Calculated properties

Formula, Space group, System, Functional, Remark, Result
CuInS2, Pna21, electrons, HSE06 + spin-orbit coupling, -, Seebeck coefficient at 600 K (doping 1e+18 per cm³) -346 μV/K; Seebeck coefficient at 600 K (doping 1e+19 per cm³) -165 μV/K; Seebeck coefficient at 600 K (doping 1e+20 per cm³) -53 μV/K
diaspore (aluminum oxide hydroxide), -, electrons as charge carriers, HSE06 + spin-orbit coupling, -, Seebeck coefficient at 600 K (doping 1e+18 per cm³) -466 μV/K; Seebeck coefficient at 600 K (doping 1e+19 per cm³) -271 μV/K; Seebeck coefficient at 600 K (doping 1e+20 per cm³) -104 μV/K
bismuth sulphate, R-3, electrons as charge carriers, HSE06 + spin-orbit coupling, -, Seebeck coefficient at 600 K (doping 1e+18 per cm³) -701 μV/K; Seebeck coefficient at 600 K (doping 1e+19 per cm³) -503 μV/K; Seebeck coefficient at 600 K (doping 1e+20 per cm³) -304 μV/K; Seebeck coefficient at 600 K (doping 1e+21 per cm³) -98 μV/K
CaSc2O4, Cmcm, holes, r²SCAN + spin-orbit coupling, -, Seebeck coefficient at 600 K (doping 1e+18 per cm³) 727 μV/K; Seebeck coefficient at 600 K (doping 1e+19 per cm³) 529 μV/K; Seebeck coefficient at 600 K (doping 1e+20 per cm³) 332 μV/K; Seebeck coefficient at 600 K (doping 1e+21 per cm³) 148 μV/K
Cu(C4H4N2)(SCN), P2_1, holes in the valence band, r²SCAN + spin-orbit coupling, -, Seebeck coefficient at 600 K (doping 1e+18 per cm³) 745 μV/K; Seebeck coefficient at 600 K (doping 1e+19 per cm³) 546 μV/K; Seebeck coefficient at 600 K (doping 1e+20 per cm³) 348 μV/K; Seebeck coefficient at 600 K (doping 1e+21 per cm³) 149 μV/K
Al2HfO5, Cmcm, electrons as charge carriers, r²SCAN + spin-orbit coupling, -, Seebeck coefficient at 600 K (doping 1e+18 per cm³) -708 μV/K; Seebeck coefficient at 600 K (doping 1e+19 per cm³) -509 μV/K; Seebeck coefficient at 600 K (doping 1e+20 per cm³) -312 μV/K; Seebeck coefficient at 600 K (doping 1e+21 per cm³) -124 μV/K
K4O4Pb, P-1, electrons as charge carriers, r²SCAN + spin-orbit coupling, -, Seebeck coefficient at 600 K (doping 1e+18 per cm³) -512 μV/K; Seebeck coefficient at 600 K (doping 1e+19 per cm³) -316 μV/K; Seebeck coefficient at 600 K (doping 1e+20 per cm³) -139 μV/K; Seebeck coefficient at 600 K (doping 1e+21 per cm³) -28 μV/K
Ba4O8RhSb, Cmmm, electrons as charge carriers, r²SCAN + spin-orbit coupling, "The undoped crystal's own electrons and holes change the coefficient by 10 μV/K or more up to 10¹⁹ per cm³ at 600 K and up to 10¹⁹ at 900 K, and the second set's often at heavier doping and lower temperature too. Those values hang on the gap, and on giving electrons and holes the same relaxation time. r2SCAN usually makes a gap too narrow. HSE06 gives these bands a gap of 1.84 eV", Seebeck coefficient at 600 K (doping 1e+18 per cm³) -401 μV/K; Seebeck coefficient at 600 K (doping 1e+19 per cm³) -409 μV/K; Seebeck coefficient at 600 K (doping 1e+20 per cm³) -230 μV/K; Seebeck coefficient at 600 K (doping 1e+21 per cm³) -53 μV/K